MgSc2TaN4 (magnesium scandium tantalum nitride) (P2/m) | PBEsol | N(E) within ~0.4 eV of EF 0.153 states/eV per atom
NbW3S7Se (P3m1), S_W[0] (site 2 of 3), 36-atom cell | rev-vdW-DF2 | N(E) within ~0.4 eV of EF 0.280 states/eV per atom
Mg-Ti-Pt compound MgTiPt6 (P4/mmm) | r2SCAN | N(E) within ~0.4 eV of EF 0.561 states/eV per atom
ZrMoSe3Te (P3m1), As_Se (site 2 of 3), 1 in 12 | LDA | N(E) within ~0.4 eV of EF 0.538 states/eV per atom
Pu3Si2 (P4/mbm), Al substituting for Si, 1 in 12 | r2SCAN | N(E) within ~0.4 eV of EF 1.554 states/eV per atom | spin polarization near the Fermi level 66.50 % | M_tot per cell 101.4 μ_B | maximum spin magnetic moment on a single atom 5.458 μ_B
Au-Ag compound Au7Ag3 (C2/m) | MS1 | N(E) within ~0.4 eV of EF 0.269 states/eV per atom
MgY3C (magnesium yttrium carbide) (Pm-3m), Vac_C[0], 40-atom cell | PBEsol | N(E) within ~0.4 eV of EF 1.066 states/eV per atom
GeSi6C (R3m), P_Ge, 1 in 4 | PBEsol | N(E) within ~0.4 eV of EF 0.143 states/eV per atom
Cu3SbS4 (Pmn2_1), N_S (site 2 of 3), 1 in 16 | MS-PBEl | N(E) within ~0.4 eV of EF 0.308 states/eV per atom
CdI2-type palladium ditelluride, Re_Pd, 1 in 9 | PBEsol | N(E) within ~0.4 eV of EF 0.480 states/eV per atom
Ba2CuZnO4 (barium copper zinc oxide) (P4/mmm), Vac_O[0] (5-fold site), 32-atom cell | r2SCAN | N(E) within ~0.4 eV of EF 0.102 states/eV per atom
Pt2S2SeTe (Cm), Vac_Se[0] (site 1 of 2), 36-atom cell | r2SCAN | N(E) within ~0.4 eV of EF 0.232 states/eV per atom
Ga5As3Te3 (Pmm2) | SOGGA | N(E) within ~0.4 eV of EF 0.074 states/eV per atom
Na5GaGe2 (sodium gallium germanide) (P2_1/m), Vac_Na[0] (13-fold site), 32-atom cell | PBEsol | N(E) within ~0.4 eV of EF 0.305 states/eV per atom
TaNb2Si2Ge4 (P1) | r2SCAN | N(E) within ~0.4 eV of EF 0.305 states/eV per atom | shear modulus (VRH average) 128.3 GPa | E_VRH 306.4 GPa | formation energy referenced to the C222 phases of TaNb2Ge6 and TaNb2Si6 18.41 meV atom⁻¹ | Hill-averaged Poisson ratio 0.195 | aggregate compressional wave velocity VP 6.325 km s⁻¹
Ta2FeB2 (tantalum iron boride) (P4/mbm), Vac_Fe[0], 30-atom cell | r2SCAN | N(E) within ~0.4 eV of EF 0.362 states/eV per atom | spin polarization near the Fermi level 29.97 % | M_tot per cell 9.136 μ_B | maximum spin magnetic moment on a single atom 2.005 μ_B